Simulation summary

formula & symmetry & system & functional & remark & electron affinity [eV] \\
\hline
PtSSe & R-3m & 2D form, 2-layer slab & HSE06+D3 & - & 4.73 \\
Sc2AlNbO7 & Cm & (010) surface, 13.3 Å film & PBEsol & - & 2.63 \\
titanium dibromide (TiBr₂) & C2/m & 2D form, 4-layer slab & rVV10 & - & 4.31 \\
LiLaGe₂ & Pnma & (0 0 1) facet, film thickness 5.4 Å & r2SCAN & - & 2.98 \\
Pt₂SSe₃ & P2₁/m & 2D form, thickness 1 layer & r²SCAN+D3(BJ) & - & 4.41 \\
Ag₂SiAs₂ & I-42d & (1 1 0) facet, film thickness 7.2 Å & r2SCAN & - & 3.98 \\
LuAgTe2 & P-421m & (100) surface, 10.3 Å film & WC & - & 4.53 \\
LiBa2RuO6 & Fm-3m & (110) surface, 5.6 Å film & r2SCAN & - & 4.75 \\
LaScNiP₂ & P6₃mc & (10-10) facet, film thickness 3.5 Å & PBEsol & - & 2.70 \\
HfTiS₄ & C2/m & 2D form, 3-layer slab & LDA & - & 5.94 \\
K₂PtAs₂ & Cmcm & (1 0 0) facet, film thickness 6.3 Å & PBEsol & - & 1.32 \\
SnTiO₃ & - & neutral tin vacancy (V_Sn) in a sheet, periodic cell with 30 atoms & HISS & doubtful & 3.03 \\
orthorhombic silver indium diselenide & - & (0 1 0) facet, film thickness 17.1 Å & optB86b-vdW & - & 4.97 \\
FrAuSe & Cmcm & (1 0 0) facet, film thickness 14.6 Å & PBEsol & - & 2.61 \\
Ge4SSe2Te & Pm & sheet, 1 layer & rVV10 & - & 3.56 \\
Cs₂PtH₄ & P4₂/mnm & (1 0 0) facet, film thickness 9.1 Å & PBEsol & - & 1.36 \\
beta-As2Te3 & R-3m & sheet, 1 layer & HSE06+D3 & - & 4.14 \\
InGeTe & R-3m & 2D form, 2-layer slab & HSE06+D3(BJ) & - & 4.79 \\
AcGaF₆ & R-3m & (11-20) facet, film thickness 7.1 Å & PBEsol & - & 3.03 \\
BaPdO₃ & C2/m & (0 1 0) facet, film thickness 8.4 Å & PBEsol & - & 4.14 \\
Ge6SiC & R3m & (11-20) surface, 9.5 Å film & HSE06 & - & 4.54 \\
CaIn₂Ge₂ & P-3m1 & (11-20) facet, film thickness 4.4 Å & r²SCAN+D3(BJ)-ATM & - & 3.89 \\
WMo₂Se₆ & Cm & 2D form, 2-layer slab & r²SCAN+D3(BJ) & doubtful & 3.89 \\
Sb₂Se₂S & - & 2D form & PBEsol & doubtful & 4.52 \\
Sr₂YSbO₆ & P2₁/c & (0 1 0) facet, film thickness 8.8 Å & SG4 & - & 3.12 \\
ScCuOS & P4/nmm & (1 0 0) facet, film thickness 3.6 Å & HISS & - & 2.72 \\
ZnMoO4 & - & B substituting for Zn in a sheet, 1 in 6 & PBEsol & doubtful: the cell isn't fully relaxed & 4.90 \\
Ba₅Se₄Te & Immm & (1 0 0) facet, film thickness 7.0 Å & PBEsol & - & 2.57 \\
HgZnSe₂ & I-42d & (1 1 0) facet, film thickness 4.2 Å & r2SCAN & - & 3.88 \\
Cs2NiBr5 & I4mm & (100) surface, 18.8 Å film & vdW-DF-C09 & - & 5.28 \\
CaPS₃ & - & selenium incorporated on the phosphorus sublattice (Se_P) in a sheet, substituted fraction x = 1/6 & r2SCAN & doubtful: the cell's symmetry or starting geometry may have kept it from a lower structure & 5.63 \\
ScIn₄N₅ & Cm & (0 1 0) facet, film thickness 5.3 Å & optB88-vdW & - & 4.12 \\